DFT results

Formula & Space group & Case & Theory & Remark & E_f [eV] \\
\hline
trigonal ordered Hf0.75Zr0.25P & No. 156 & neutral P-site vacancy (site 2 of 4), 32-atom supercell, referenced to the pure elements & vdW-DF-cx & doubtful: it includes the strain energy of another functional's geometry & 4.24 \\
GeSi7 & Pmma & neutral Si-on-Ge antisite, 32-atom cell, Si-rich & HSE06 & doubtful: it includes the strain energy of another functional's geometry & 0.00 \\
orthorhombic IrRh3 & No. 47 & neutral Rh on the Ir site, iridium-rich, 32 atoms/cell & PET-MAD-S 1.6 (machine-learned potential) & - & 0.05 \\
tetragonal ZrTi2N3 & No. 139 & neutral Ti-site vacancy, 30-atom supercell, referenced to the pure elements & vdW-DF2 & doubtful: it includes the strain energy of another functional's geometry & 1.42 \\
Nb2Pd9Zn & P4/mmm & neutral O interstitial, 24-atom cell, from the pure elements & HSE06 & doubtful: it includes the strain energy of another functional's geometry & -0.34 \\
monoclinic Cd5B3O9Cl & No. 8 & neutral B-site vacancy (site 1 of 2), 36-atom supercell, referenced to the pure elements & WC & doubtful: it includes the strain energy of another functional's geometry & 9.50 \\
trigonal Ta2NbV2N5 & No. 156 & neutral N-site vacancy (site 4 of 5), 40-atom supercell, referenced to the pure elements & PET-OMat-S (machine-learned potential) & - & 3.58 \\
orthorhombic TaAl2 & No. 62 & neutral Al-site vacancy (site 1 of 2), tantalum-rich, 24 atoms/cell & r2SCAN & - & 1.85 \\
tetragonal ScAu4Zn3 & No. 123 & neutral Sc on the Zn site (site 1 of 3), 32-atom supercell, referenced to the pure elements & r²SCAN+SOC & doubtful: it includes the strain energy of another functional's geometry & -0.51 \\
monoclinic ordered Ga0.5Al0.5P0.75As0.25 & No. 6 & neutral Al-site vacancy (next to 2 As and 2 P), 32-atom supercell, referenced to the pure elements & PET-OMat-S (machine-learned potential) & - & 4.15 \\
orthorhombic Ba2Au5Ag5 & No. 47 & neutral Ag-site vacancy (next to 3 Ag and 5 Au), 24-atom supercell, referenced to the pure elements & HSE06 & doubtful: it includes the strain energy of another functional's geometry & 0.67 \\
trigonal Sn2GeS3Se3 & No. 156 & neutral Ge on the Sn site (site 2 of 2), 36-atom supercell, referenced to the pure elements & rVV10 & - & 0.72 \\
orthorhombic CsK2Br3 & No. 71 & neutral Cs on the K site, 30-atom supercell, referenced to the pure elements & r2SCAN & - & -0.05 \\
orthorhombic Mg8Pt2Bi3 & No. 65 & neutral Mg on the Pt site, 26-atom supercell, referenced to the pure elements & PBEsol & - & 3.11 \\
monoclinic Sr2PdGe2 & No. 12 & neutral Sr-site vacancy (11-fold site), 30-atom supercell, referenced to the pure elements & HSE06 & doubtful: it includes the strain energy of another functional's geometry & 3.52 \\
GeSi7C7Sn & Pmm2 & neutral F interstitial, 32-atom cell, from the pure elements & BLYP & doubtful: it includes the strain energy of another functional's geometry & -0.39 \\
monoclinic ordered Rb0.5K0.5IO3 & No. 6 & neutral O-site vacancy (1-fold site), 30-atom supercell, referenced to the pure elements & HSE06 & doubtful: two programs disagree under PBEsol & 1.47 \\
trigonal ScInGaN3 & No. 156 & neutral Sc-site vacancy (site 1 of 2), 36-atom supercell, referenced to the pure elements & PBEsol & - & 10.05 \\
orthorhombic Hf3InN & No. 63 & neutral In-site vacancy, 30-atom supercell, referenced to the pure elements & HSE06 & doubtful: it includes the strain energy of another functional's geometry & 2.74 \\
tetragonal MnAu7 & No. 139 & neutral Mn-site vacancy, gold-rich, 32 atoms/cell & r2SCAN & doubtful: it includes the strain energy of another functional's geometry & 0.16 \\
ordered In0.25Ga0.75Se & - & neutral In-site vacancy in a sheet, 32-atom supercell, referenced to the pure elements & r²SCAN+rVV10 & doubtful: it includes the strain energy of another functional's geometry & 2.79 \\
tetragonal Ba2Pd3AgSb4 & No. 115 & neutral H interstitial defect, 30-atom supercell, referenced to the pure elements & optB88-vdW & doubtful: it includes the strain energy of another functional's geometry & 0.43 \\
Sr2Au4CuSi3 & P-4m2 & neutral Cu-on-Au antisite (site 1 of 3), 30-atom cell, from the pure elements & PBEsol & - & 0.46 \\
trigonal ordered VW0.5Mo0.5S4 & No. 156 & neutral Mo on the vanadium site (site 1 of 2), 36-atom supercell, referenced to the pure elements & rVV10 & - & 0.28 \\
cubic perovskite TlMnCl3 & No. 221 & neutral Cl-site vacancy, 30-atom supercell, referenced to the pure elements & LDA & doubtful: it includes the strain energy of another functional's geometry & 4.24 \\
tetragonal CaRh2Al2 & No. 129 & neutral Al-site vacancy (5-fold site), 30-atom supercell, referenced to the pure elements & PBEsol & - & 3.00 \\
monoclinic IrPt3Ge4 & No. 6 & neutral Pt-site vacancy (site 1 of 3), 32-atom supercell, referenced to the pure elements & MACE-MPA-0 (machine-learned potential) & - & 1.14 \\
monoclinic ordered Mg0.4Hg0.4Zn0.2S & No. 8 & neutral S-site vacancy (next to 1 Hg, 1 Mg and 2 Zn), 30-atom supercell, referenced to the pure elements & r2SCAN & - & 2.35 \\
trigonal V5Mo & No. 164 & neutral Mo-site vacancy, vanadium-rich, 36 atoms/cell & LDA & doubtful: it includes the strain energy of another functional's geometry & 3.73 \\
trigonal ordered Cd0.5Zn0.5S0.25Se0.75 & No. 156 & neutral H interstitial defect, 32-atom supercell, referenced to the pure elements & AM05 & doubtful: it includes the strain energy of another functional's geometry & 2.03 \\
CoPS & Pmn21 & neutral Co-on-S antisite, 24-atom cell, from the pure elements & r2SCAN & - & 3.74 \\
InAlB2N4 & Pmm2 & neutral B vacancy, 32-atom cell, from the pure elements & PBEsol & doubtful & 5.10 \\